When the (131) face of orthorhombic AlYB4 (#65) is calculated with r²SCAN, the work function is 4.0 eV.
When the (211) face of cubic PbHgPd2 (#225) is calculated with r²SCAN, the work function is 4.3 eV.
When the (411) face of cubic Ga4Mn (#229) is calculated with r²SCAN, the work function is 4.2 eV.
When the (100) face of orthorhombic Ga3Cu2Mn7 (#71) is calculated with r²SCAN, the work function is 4.4 eV.
We ran r²SCAN on the (100) face of tetragonal AlFe2Ge (#139) and found that its work function is 4.5 eV.
When the (101) face of monoclinic CuFeYGe2 (#11) is calculated with GGA-PBEsol, the work function is 3.5 eV.
We ran r²SCAN on the (110) face of B20 iron monogermanide (#198) and found that its work function is 4.9 eV.
When the (100) face of orthorhombic CuPtTa (#40) is calculated with r²SCAN, the work function is 4.9 eV.
We ran GGA-PBEsol on the (101) face of tetragonal moly disilicide and found that its work function is 5.0 eV. As measured, MoSi2 (I4/mmm) has a work function of 4.73 eV.
When the (010) face of orthorhombic Sn2AlIr3Ta3Li (#44) is calculated with r²SCAN, the work function is 4.5 eV.
When the (100) surface of V5GaSb2 (I4/mcm) is calculated with r²SCAN, the work function is 3.9 eV.
We ran r²SCAN on the (100) surface of PdTl (P213) and found that its work function is 4.0 eV.
When the (110) face of cubic GaMn2Li (#225) is calculated with r²SCAN, the work function is 4.1 eV.
When the (011) face of orthorhombic Sn3Ru6WLu2 (#71) is calculated with r²SCAN, the work function is 3.6 eV.
When the (10-11) face of rhombohedral AlFe8 (#148) is calculated with r²SCAN, the work function is 4.2 eV.
When the (041) face of orthorhombic Zn3Hf (#63) is calculated with r²SCAN, the work function is 4.6 eV.
We ran r²SCAN on the (10-10) surface of Fe9Si (R-3m) and found that its work function is 4.0 eV.
We ran r²SCAN on the (211) face of α′-CoFe and found that its work function is 4.2 eV.
We ran r²SCAN on the (012) face of orthorhombic RuWSi (#62) and found that its work function is 4.6 eV.
When the (110) face of orthorhombic GaFe2Y6 (#71) is calculated with r²SCAN, the work function is 3.3 eV.
When the (130) face of orthorhombic Ti3BO (#63) is calculated with GGA-PBEsol, the work function is 3.8 eV.
When the (20-1) surface of Ca2CoPd2Si (C2/m) (no spin) is calculated with GGA-PBEsol, the work function is 2.6 eV.
We ran GGA-PBEsol on the (111) face of orthorhombic Pd2Li2H (#64) and found that its work function is 3.6 eV.
We ran r²SCAN on the (130) face of orthorhombic InFe2Zr2 (#65) and found that its work function is 4.0 eV.
When the (102) face of tetragonal Sn2CoMnTh (#129) is calculated with r²SCAN, the work function is 3.9 eV.
We ran r²SCAN on the (0001) face of trigonal Cr2NbC2 (#164) and found that its work function is 4.0 eV.
We ran r²SCAN on the (11-22) face of hexagonal Zr3N (#182) and found that its work function is 3.1 eV.
When the (112) surface of V4MnFe3 (P4/mmm) is calculated with r²SCAN, the work function is 3.9 eV.
When the (100) surface of Mn4Ni3Al (Imm2) is calculated with r²SCAN, the work function is 4.0 eV.
When the (001) face of tetragonal CoGd (#141) is calculated with r²SCAN, the work function is 2.8 eV.
We ran r²SCAN on the (0001) face of rhombohedral AlV3Li2C28S8 (#148) and found that its work function is 3.8 eV.
We ran r²SCAN on the (110) face of tetragonal IrAl2O6 (#136) and found that its work function is 6.9 eV.